r2SCAN+rVV10 gives a full inhibitor layer of FC6H4NH2 (bound by FC6H4NH2 → C6H5NF* + ½ H2) on bare Mo(110) (1.54 nm² cell, 2.6 molecules per nm²) (remark: the full layer is bonded otherwise than a lone molecule) a mean d_N-Mo at the adsorbate-surface interface of 2.19 angstrom, a mean d_C-Mo at the adsorbate-surface interface of 2.41 angstrom, an average Bader charge on each molecule's largest adsorbed fragment of -1.64 e and a Δμ$_z$ of the cell relative to the uninhibited surface, with z along the outward normal and positive meaning positive end outward of 0.87 e Å.